1. Mn5(SO4)6 (space group P-1): r²SCAN density 3.12 g/cm3, decomposition energy (negative if stable) 12 meV/atom, energy of cohesion 4.57 eV atom⁻¹